At the r2SCAN level, LaRuSbO6 (space group P312, #149) shows a sizes of spin moments (with spin-orbit coupling, Ru) of 1.14 μB.

According to r²SCAN+rVV10, CsAg2IrCl8 (space group P-1, #2) has a sizes of spin moments (with spin-orbit coupling, Ag) of 0.21 μB, a sizes of spin moments (with spin-orbit coupling, Ir) of 0.03 μB and a net spin moment (with spin-orbit coupling) of 1.04 μB per formula unit.